Simulation summary

1. ordered Hf$_{0.5}$Ti$_{0.5}$C (R-3m), (10-10) surface, 3.7 Å thick film: PBEsol ionisation energy 3.98 eV
2. ilmenite-type lithium niobate (R-3), (0001) surface, 18.9 Å thick film: HSE06@PBE ionisation energy 7.91 eV
3. Hf3ZrS8, sheet: PBE0@PBE ionisation energy 7.32 eV
4. Si2Ge2H, sheet: HSE06@PBE ionisation energy 4.65 eV